Computed values

GW (G0W0 from r2SCAN) predicts that ZrGe₂C₃ (space group #44) (lattice fixed to that of ZrSi₂C₃) has a computed band gap of 1.06 eV.
GGA-PBEsol gives ZnO (space group #108) (-4.5% equibiaxial strain in (110), other strain components zero) an energy relative to the unstrained structure of 59.20 meV atom⁻¹ and a mean in-plane stress σ∥ (positive = tensile) of -16.18 GPa.
HSE06 hybrid DFT gives Hf₂SiO (space group #194) (+1.5% equibiaxial strain in (0001), other strain components zero) a computed band gap of 0.00 eV.
r2SCAN+SOC predicts that Y3Zr3Sb2As4 (space group P-1) has a density of electronic states g(E) within roughly 0.4 eV on either side of the Fermi level of 0.424 states/eV per atom.
r2SCAN meta-GGA predicts that NbGdO₄ (space group #141) has a frequency of the lowest Γ-point optical mode (negative values denote imaginary frequencies) of 83.42 cm^-1.
r2SCAN meta-GGA gives Al₂Ga₂N₃P (space group #35) a frequency of the lowest Γ-point optical mode (negative values denote imaginary frequencies) of 154.9 cm^-1.
HSE06 hybrid DFT gives Zn₂AgMg (space group #139) a density of electronic states g(E) within roughly 0.2 eV on either side of the Fermi level of 0.234 states/eV per atom and a ⟨vF⟩ of 11.34 10⁵ m/s.
r2SCAN meta-GGA predicts that Ga₂Cs₂As₂O (space group #12) ([100]–[010] shear strain: +6.75%) has an energy relative to the unstrained structure of 8.946 meV atom⁻¹ and a shear stress of 1.583 GPa.
MACE-MPA-0 (machine-learned potential) predicts that CaFe2SiP (space group I4mm) has a bulk modulus B0 of 112 GPa.
rMS-RPBEl gives In2Al2PSb3 (space group P3m1) (on the lattice of In2Ga2PSb3) a computed band gap of 0.00 eV.
HSE06 hybrid DFT predicts that Y2GeSi2 (space group Immm) has a mean atomic volume of 20.6 Å3/atom.
r2SCAN meta-GGA gives Au2SiS3 (space group Cmc21) an electron effective mass of 0.51 m_0.